{"compound": "the reaction Rh(EtCp)(cod)* + O* → Rh(EtCp)* + cyclo[CH(O)CH2CH2CHCHCH2CH2CH]* on Rh(111) precovered with 7.6 O per nm²", "system": "1.57 nm² cell, cod: 1,5-cyclooctadiene", "method": "harmonic transition-state theory on optB88-vdW//rev-vdW-DF2", "remark": "the same calculation in rev-vdW-DF2 missed its lab check on clean surfaces' barriers; includes a transfer of charge that depends on the cell, and is probably overstated; the layer has a lower arrangement that the search missed; the barrier may be too high, as the path starts above the reactants' lowest state; the layer rearranges into a higher form than its reference, and a lower one may exist; the search may have missed a lower arrangement of the layer; only an estimate, as no saddle converged; may be too fast, as any rise to the separated fragments isn't counted", "log10 of the forward reaction rate per site in s⁻¹ at unit coverages and 200 °C": -12.2, "log10 of the forward reaction rate per site in s⁻¹ at unit coverages and 300 °C": -7.9, "log10 of the forward reaction rate per site in s⁻¹ at unit coverages and 400 °C": -4.8}
{"compound": "reaction Ir(CH2CHCHCH2)(Cp)* → Ir(Cp)* + CH2CHCHCH2* on Ir(211) precovered with 7.7 O per nm²", "system": "1.82 nm² surface supercell", "method": "harmonic transition-state theory on r²SCAN+rVV10//rev-vdW-DF2", "remark": "the same calculation in rev-vdW-DF2 missed its lab check on clean surfaces' barriers; may be too fast, as any rise to the separated fragments isn't counted", "log₁₀ of the forward rate constant kf (s⁻¹) at 200 °C": 4.9, "log₁₀ of the forward rate constant kf (s⁻¹) at 300 °C": 6.3, "log₁₀ of the forward rate constant kf (s⁻¹) at 400 °C": 7.3, "log10(sr) at 300 °C, with sr the reactive sticking coefficient without blocking by the layer": 0.0}